Within r²SCAN, w-GaN with 50% Sc on the cation sublattice, ordered as complete columns parallel to c (stress-free, Ga24Sc24N48 cell, single domain) (remark: not checked against measurements) is found to have an elastic constant C11 of 266 GPa, an elastic constant C12 of 144 GPa, an elastic constant C13 of 127 GPa, an elastic constant C33 of 182 GPa and an elastic constant C44 of 79 GPa.

Ce-doped polar orthorhombic HfO₂ (Pca2₁) with Ce on 6.25% of cation sites ((001) film at +2% biaxial strain, one quasi-random Hf30Ce2O64 cell, single domain, axis 1 the long one and 3 along the polarization as counted from fluorite) was studied in r²SCAN (remark: not checked against measurements), where its elastic constant C11 equals 206 GPa, its elastic constant C22 equals 370 GPa, its elastic constant C33 equals 359 GPa, its elastic constant C23 equals 110 GPa, its elastic constant C13 equals 55 GPa and its elastic constant C12 equals 62 GPa.

Within r²SCAN, wurtzite AlN with 16.7% Mg and 8.33% Ta on the cation sublattice ((0001) film at -2% biaxial strain, one quasi-random Al36Mg8Ta4N48 cell, single domain) (remark: not checked against measurements) is found to have an elastic constant C11 of 369 GPa, an elastic constant C12 of 155 GPa, an elastic constant C13 of 113 GPa, an elastic constant C33 of 340 GPa and an elastic constant C44 of 95 GPa.

wurtzite AlN doped with 33.3% In on the cation sites ((0001) film at +1% biaxial strain, one quasi-random Al32In16N48 cell, single domain) was studied in r²SCAN+rVV10 (remark: not checked against measurements), where its elastic constant C11 equals 313 GPa, its elastic constant C12 equals 118 GPa, its elastic constant C13 equals 102 GPa, its elastic constant C33 equals 310 GPa and its elastic constant C44 equals 92 GPa.